Simulation summary

compound  symmetry  case  method  remark  top optical phonon [cm-1]
Ca4As2HBr  No. 166  on the lattice of Sr4As2HBr  r2SCAN meta-GGA  without LO-TO splitting  545